Simulation summary

- ZrNI on MoSSe: r²SCAN+rVV10 with HSE06 band edges (remark: this method failed a lab check: barrier for holes) barrier height for holes going from MoSSe to ZrNI -0.188 eV
- SnS2 on WTeSe: r²SCAN+rVV10 with HSE06 band edges (remark: this method failed a lab check: barrier for holes) barrier height for holes going from WTeSe to SnS2 1.95 eV